Simulation summary

Calculations on Sc₅In₂Bi [I4/mcm, #140] with r²SCAN yield an energy of formation of -0.51 eV per atom.